Simulation summary

Ra<sub>2</sub>NaO<sub>6</sub>Br in Fm-3m, #225, -1% equibiaxial strain in (001) | PET-MAD-S 1.6+D3(BJ) (machine-learned potential) | lowest optical phonon frequency at Γ (imaginary shown as negative): 81.77 1/cm